First-principles data

- Li6BeSiH4 in I4/mmm, No. 139: hybrid DFT (HSE06) Heyd–Scuseria–Ernzerhof (HSE06) energy gap Eg 0.00 eV